Simulation summary

compound	space group	method	result
Co2 Sc1 Si2	I4/mmm	DFT (PBE)	crystallographic density Dx 5.323 g/cc; mean nearest-neighbour distance 2.377 Å; length of lattice vector a 3.770 Å; lattice constant c 9.612 Å; mean distance between the scandium site and the 16 closest atoms 2.987 Å
HfTi3Si2Ge2	Pmmm	DFT (PBE)	V/N 16 Å³/atom